Computed values

Calculations on the reaction HfCp(NMe2)3 → C11H22HfN3* + H* (by C-H scission; HfCp(NMe2)3 = (cyclopentadienyl)tris(dimethylamido)hafnium) at a full inhibitor layer of trichloro(propyl)silane (bound by Si(nPr)Cl3 → SiC3H7* + 3 Cl*; 1.3 per nm²) on clean W(110) surface (lateral cell area: 1.48 nm²) with r2SCAN+rVV10 (remark: not checked against measurements; the inhibitors move aside, over an unknown barrier) yield an energy of the transition state with respect to the separated reactants of -0.45 eV, an activation barrier relative to the adsorbed state of 0.56 eV, an ETS(inhibited) − ETS(uninhibited), each at its best site of 2.76 eV and an adsorbed-product state energy with respect to the isolated reactants of -1.57 eV.
Calculations on an O atom (bonded to 2 In and 2 Zn; 2.69 Å from the defect) at an O vacancy (charge +2; the missing O was bonded to 1 In and 2 Ga; nearest metals Ga at 1.9 Å, Ga at 2.2 Å, In at 2.3 Å, Zn at 2.8 Å and Zn at 2.9 Å) in InGaZnO4 (amorphous) with r2SCAN meta-GGA (remark: not checked against measurements; a learned potential made the glass; without the cell's charged background, about 0.2 eV higher per unit of positive charge; with the core hole its sign may differ) yield a ΔEB(O 1s, initial state) with respect to the pristine-film O average of -0.06 eV and an initial-state oxygen 1s core-electron binding energy minus that of the same atom without the defect of -0.15 eV.
With optB88-vdW//rev-vdW-DF2, we obtain for the reaction Ni(iPr-dad)2(g) + 2 SiH3CH3(g) → NiSi2(s) + iPr-dad(g) + 5/3 CH3CHCH2(g) + CH2CCH2(g) + 2 HCN(g) + 6 H2(g) (iPr-dad: 1,4-diisopropyl-1,4-diazabutadiene) (remark: this method missed its lab check, putting depositions too far uphill) a reaction energy without zero-point or thermal corrections of 6.68 eV, a thermodynamic driving force as ΔG of reaction at 200 °C, each gas at 1 bar of -0.41 eV, a thermodynamic driving force as ΔG of reaction at 300 °C, each gas at 1 bar of -1.66 eV and a thermodynamic driving force as ΔG of reaction at 400 °C, each gas at 1 bar of -2.92 eV.
Calculations on germanium replacing nitrogen in wurtzite aluminium nitride (P6_3mc) (total spin moment of 3 μB in the +2 charge state and 2 μB in the +1 charge state) with HISS (remark: this method missed its lab check) yield a (+2/+1) defect level above the top of the valence band of 2.18 eV and a (+2/+1) defect level below the bottom of the conduction band of 4.44 eV.
With r2SCAN-D4//ωB97X-D3(BJ), we obtain for the gas-phase ion-pair formation e⁻ + PH2(iPr) → PH(iPr)⁺ (rearranged) + H⁻ + e⁻ (remark: not checked against measurements) a thermochemical threshold Eth(0 K) of 10.43 eV.
Calculations on the gas-phase dissociation Ni(CO)3(NH3)⁺ → Ni(CO)2(NH3) + CO⁺ with ωB97M-V//ωB97X-D3(BJ) (remark: not checked against measurements; the double hybrid and the other functionals disagree) yield a dissociation energy (T = 0 K) of 8.48 eV.
Calculations on the gas-phase reaction Zn(acac)2(NH2Me) → Zn(acac)2 + MeNH2 (acac: acetylacetonato) with a collision-limit estimate on ωB97M(2)//PBE0-D3(BJ) (remark: not checked against measurements) yield a log10 of the upper-bound first-order rate constant (s⁻¹) in the high-pressure limit at 200 °C of 12.1 and a log10 of the upper-bound first-order rate constant (s⁻¹) in the high-pressure limit at 300 °C of 13.0.
With r2SCAN+rVV10, we obtain for the reaction BCl3 → BCl2* + Cl* (dissociative adsorption) on bare Si(100), with buckled dimers (p(2×2)) (periodic cell with a 1.18 nm² cross section) (remark: its k-points omit Γ, so the gap may be too wide) a top of the slab's occupied states referenced to vacuum before the step of -5.35 eV and a lowest unoccupied energy level of the starting slab with respect to vacuum of -4.91 eV.